Simulation summary

compound, theory, remark, "vacancy-mediated migration barrier of substitutional Al on Ir sites along [1-10], as an Al–vacancy pair [eV]", "vacancy-mediated migration barrier of substitutional Al on Ir sites along [11-2], as an Al–vacancy pair [eV]"
"Al diffusion along the symmetrical [1-10] tilt boundary (Σ = 3, (111) boundary plane) in face-centred cubic Ir", PBEsol, the same calculation in r2SCAN missed its lab check, 2.49, 2.49